delta′-niobium mononitride [P6_3/mmc], -3% biaxial strain in the (10-10) plane; revPBE; density of electronic states g(E) within roughly 0.2 eV on either side of the Fermi level 0.200 states/eV per atom; average Fermi velocity 5.277 10⁵ m/s
ZrTa [Cmmm]; DFT-PBEsol; density of electronic states g(E) within roughly 0.2 eV on either side of the Fermi level 1.629 states/eV per atom; average Fermi velocity 4.350 10⁵ m/s; arithmetic mean of the Voigt and Reuss shear moduli 34.87 GPa; modulus of elasticity (Hill average) 96.71 GPa; relative total energy (P-3m1 phase taken as zero) -103.4 meV/atom; Poisson's ratio (Voigt–Reuss–Hill average) 0.387
BiTe (bismuth monotelluride) [Fm-3m], +1.5% biaxial strain in the (110) plane; DFT (LDA); density of electronic states g(E) within roughly 0.2 eV on either side of the Fermi level 0.768 states/eV per atom; E_strain 1.552 meV/atom; direction-averaged in-plane stress σ_ip (positive for tension) 0.744 GPa
RuCo2 [P-3m1]; AM05; density of electronic states g(E) within roughly 0.2 eV on either side of the Fermi level 1.495 states/eV per atom; average Fermi velocity 3.113 10⁵ m/s; near-E_F spin polarization -26.72 %; largest local spin magnetic moment μ_spin 1.499 μB
HfPt3Si4 [Pm], +2.4% uniaxial strain along [100]; DFT-r2SCAN; density of electronic states g(E) within roughly 0.2 eV on either side of the Fermi level 0.444 states/eV per atom; E_strain 3.974 meV/atom; uniaxial stress (tension positive) 3.252 GPa
Ca2CuO2Cl2 (calcium copper oxychloride) [I4/mmm]; DFT-PBEsol; density of electronic states g(E) within roughly 0.2 eV on either side of the Fermi level 0.122 states/eV per atom
Na2TiWO6 [P4/mmm]; LAK; density of electronic states g(E) within roughly 0.2 eV on either side of the Fermi level 0.064 states/eV per atom
antifluorite magnesium plumbide; DFT-PBEsol; density of electronic states g(E) within roughly 0.2 eV on either side of the Fermi level 0.089 states/eV per atom
AgCo2 [P-3m1], on the lattice of RhCo2; DFT-PBEsol; density of electronic states g(E) within roughly 0.2 eV on either side of the Fermi level 0.687 states/eV per atom; average Fermi velocity 4.151 10⁵ m/s; near-E_F spin polarization -53.77 %; largest local spin magnetic moment μ_spin 1.673 μB
ZrSnSe4 [P2/m], -1.5% biaxial strain in the (100) plane; DFT-r2SCAN (remark: doubtful: the k-mesh, or the interpolation on it, may be too coarse); density of electronic states g(E) within roughly 0.2 eV on either side of the Fermi level 0.176 states/eV per atom
TaS2 (tantalum(IV) sulfide), two-dimensional (2D) nanosheet, +0.8% biaxial strain in its plane; PW91; density of electronic states g(E) within roughly 0.2 eV on either side of the Fermi level 0.751 states/eV per atom
PbZr3C2Ge2 [Cmm2]; DFT-PBE; density of electronic states g(E) within roughly 0.2 eV on either side of the Fermi level 0.594 states/eV per atom
simple cubic bismuth; BLYP; density of electronic states g(E) within roughly 0.2 eV on either side of the Fermi level 0.643 states/eV per atom
NaAgHgO2 [I4mm], at 5 GPa; DFT-r2SCAN; density of electronic states g(E) within roughly 0.2 eV on either side of the Fermi level 0.102 states/eV per atom
GaB3As2Sb2 [P3m1], at 8 GPa; DFT-PBEsol; density of electronic states g(E) within roughly 0.2 eV on either side of the Fermi level 0.083 states/eV per atom
WN (tungsten mononitride) [I4/mmm]; LAK; density of electronic states g(E) within roughly 0.2 eV on either side of the Fermi level 0.373 states/eV per atom